DFT results

Compound  Symmetry  Case  Functional  Remark  Spin density integrated over the atom's Voronoi cell [electrons]
diamond cubic Si  Fd-3m  Ta interstitial defect, charge +2, spin 3/2, about Td symmetry, nucleus: Si with 4 Si at 2.34 to 2.44 Å and 1 Ta at 2.49 Å, 2.49 Å from the atom with the most spin, mean of 4 alike  r2SCAN on HSE06 geometries  sensitive to the k-mesh  0.067